First-principles data

MACE-MPA-0 (machine-learned potential) run on Tl2GeClBr3 (Immm, #71) finished: formation enthalpy = -0.9 eV per atom
DFT-PBEsol run on CsNa2SbS4 (I-42m, #121) finished: formation enthalpy = -0.8 eV per atom
RPA@r²SCAN run on PbGeS2 (R-3m, #166) finished: formation enthalpy = -0.4 eV per atom
r²SCAN+SOC run on K2SrIn (P4/mmm, #123) finished: formation enthalpy = 0.1 eV per atom
PET-OMat-S (machine-learned potential) run on Mo3Co3Al2 (R32, #155) finished: formation enthalpy = -0.1 eV per atom
DFT-PBEsol run on MgZr2Au3 (P4/mmm, #123) finished: formation enthalpy = -0.6 eV per atom
DFT-PBEsol run on Ca2MgS3 (Cc, #9) finished: formation enthalpy = -1.7 eV per atom
DFT-PBEsol run on chalcopyrite CuAlS2 finished: formation enthalpy = -0.8 eV per atom
DFT (LDA) run on Ca3MgCdAl (I4/mmm, #139) finished: formation enthalpy = -0.3 eV per atom
DFT (LDA) run on Ba3Y (Cmmm, #65) finished: formation enthalpy = 0.2 eV per atom
r²SCAN+D3(BJ) run on γ′-GaSe (R-3m) finished: formation enthalpy = -0.7 eV per atom; vs lab value: GaSe (phase not stated): formation enthalpy = -158.99 kJ/mol (298 K)
DFT (LDA) run on BiInTe2 (R-3m) (remark: doubtful: it includes the strain energy of another functional's geometry) finished: formation enthalpy = -0.2 eV per atom
DFT-HSE06 run on MgYNO (Pmc21, #26) finished: formation enthalpy = -2.2 eV per atom
DFT-HSE06 run on Ti2FeB6 (R-3m, #166) finished: formation enthalpy = -0.7 eV per atom
rVV10 run on Sn2SSe3 (P-1) finished: formation enthalpy = -0.3 eV per atom
DFT-PBEsol run on Pt3Se4Te2 (P-3m1, #164) (remark: doubtful: it includes the strain energy of another functional's geometry) finished: formation enthalpy = -0.3 eV per atom